Simulation summary

PbCdSn2Se4 (Pmmm, #47), +1.12% shear strain between [100] and [010] by DFT (LDA) → strain energy Es 0.141 meV/atom, shear stress σs 0.166 GPa
K2MgH3F (Immm, #71), -1% biaxial strain in the (001) plane by DFT-PBEsol → strain energy Es 0.704 meV/atom, average of the two in-plane principal stresses (tension taken as positive) -0.751 GPa
tetragonal WO3 (P4/ncc, #130), +3% uniaxial strain along [110] by PET-OMAD-S (machine-learned potential) → strain energy Es 10.05 meV/atom, axial stress under uniaxial loading (tensile positive) 9.236 GPa
PbS2 (I4/mcm, #140), +3.6% uniaxial strain along [100] by r2SCAN+SOC → strain energy Es 3.083 meV/atom, axial stress under uniaxial loading (tensile positive) 1.176 GPa
ordered Rb0.5K0.5LiSe (P4mm, #99), -3% biaxial strain in the (110) plane by MACE-MPA-0 (machine-learned potential) → strain energy Es 7.927 meV/atom, average of the two in-plane principal stresses (tension taken as positive) -1.773 GPa
Ga2O3 (R3m, #160), -0.5% biaxial strain in the (0001) plane by BEEF-vdW → strain energy Es 0.841 meV/atom, average of the two in-plane principal stresses (tension taken as positive) -2.210 GPa
CdCN2 (R-3m, #166), +4.5% shear strain between [0001] and [11-20] by N12 → strain energy Es 1.427 meV/atom, shear stress σs 0.760 GPa
Mg3N2 (P6_3/mmc, #194), +2% biaxial strain in the (0001) plane by DFT-PBEsol → strain energy Es 8.193 meV/atom, average of the two in-plane principal stresses (tension taken as positive) 5.100 GPa
In2AlBN4 (I-4, #82), -1% uniaxial strain along [110] by PBEsol+D3(BJ) → strain energy Es 1.031 meV/atom, axial stress under uniaxial loading (tensile positive) -2.567 GPa
Cd2HgS2Te (Imm2, #44), +3% biaxial strain in the (010) plane by DFT-r2SCAN → strain energy Es 12.90 meV/atom, average of the two in-plane principal stresses (tension taken as positive) 2.408 GPa
rock-salt MgSe (Fm-3m), +1.2% uniaxial strain along [001] by DFT-PBEsol → strain energy Es 0.946 meV/atom, axial stress under uniaxial loading (tensile positive) 1.270 GPa
ordered In0.6Ga0.4As0.8Sb0.2 (R3m, #160), +1% biaxial strain in the (0001) plane by DFT-HSE06 → strain energy Es 2.026 meV/atom, average of the two in-plane principal stresses (tension taken as positive) 1.155 GPa